Calculated properties

compound & symmetry & case & method & remark & result \\
\hline
NbWGe2Si2 & C2/m & - & r²SCAN & - & shortest interatomic distance 2.650 angstrom \\
tetragonal AlGaPd & I4mm & (100) surface plane, thickness t = 8.3 Å & HSE06 & - & density of electronic states g(E) within roughly 0.2 eV on either side of the Fermi level 0.226 states/eV per atom \\
monoclinic Bi$_3$S$_2$SbSe$_4$ & Pm & - & r²SCAN+D3(BJ) & - & hole effective mass (harmonic mean over directions) 0.569 m0; Voigt–Reuss–Hill shear modulus 19.77 GPa; polycrystalline Young's modulus (Hill) 49.25 GPa; alloy formation enthalpy from the R3m parent compounds Sb$_2$SSe$_2$ and Bi$_2$SSe$_2$ 2.039 meV atom⁻¹; Poisson's ratio (Voigt–Reuss–Hill average) 0.246 \\
B2 ScPt & Pm-3m & (110) surface, 13.8 Å film & r²SCAN & - & density of electronic states g(E) within roughly 0.2 eV on either side of the Fermi level 0.581 states/eV per atom \\
orthorhombic Mn$_4$Sn$_4$Y$_3$ & Immm & - & PET-OMat-S (machine-learned potential) & - & Voigt–Reuss–Hill shear modulus 33.63 GPa; polycrystalline Young's modulus (Hill) 85.58 GPa; highest Γ-point phonon frequency of the simulation cell 220.0 cm⁻¹; Poisson's ratio (Voigt–Reuss–Hill average) 0.272; longitudinal wave velocity of the polycrystalline aggregate 4.038 km/s; polycrystalline shear wave velocity 2.258 km/s \\
TiVRu & I4mm & Nb substituting for Ti, 1 in 9 & r²SCAN+SOC & - & substitution energy E$_{sub}$ 0.54 eV \\
monoclinic ordered In$_{0.25}$Al$_{0.75}$P$_{0.5}$As$_{0.5}$ & Cm & (010) surface plane, thickness t = 6.0 Å & HSE06 & - & CBM depth below vacuum 4.75 eV \\
rutile-type CaCl$_2$ & - & (101) surface plane, thickness t = 13.9 Å & PBEsol & doubtful: the cells may differ in a second way, such as a distortion that only some of them made, so their differences needn't come from the stated change & surface energy per unit area 0.32 J/m² \\
cubic FeGa$_3$N$_4$ & P-43m & - & MACE-MPA-0 (machine-learned potential) & not the ground state & Voigt–Reuss–Hill shear modulus 74.06 GPa; polycrystalline Young's modulus (Hill) 189.7 GPa; highest Γ-point phonon frequency of the simulation cell 578.8 cm⁻¹; alloy formation enthalpy from the F-43m parent compounds GaN and FeN 171.9 meV atom⁻¹; Poisson's ratio (Voigt–Reuss–Hill average) 0.281; longitudinal wave velocity of the polycrystalline aggregate 6.563 km/s \\
tetragonal Cu$_3$Ga$_4$GeSr$_2$ & P-4m2 & aluminum at the germanium position, substitution level 1/4 & r²SCAN+rVV10 & - & substitution energy E$_{sub}$ -0.16 eV \\
tetragonal Br$_2$Cl$_4$K$_2$Ru & I4/mmm & (101) surface plane, thickness t = 11.4 Å & vdW-DF-C09 & - & density of electronic states g(E) within roughly 0.2 eV on either side of the Fermi level 0.680 states/eV per atom; spin polarization near E$_F$ -99.90 %; largest local magnetic moment (spin contribution) 1.348 μB \\
GaRhSe$_3$ & - & neutral gallium-site vacancy in a sheet, periodic cell with 20 atoms & PBEsol & - & CBM depth below vacuum 5.36 eV \\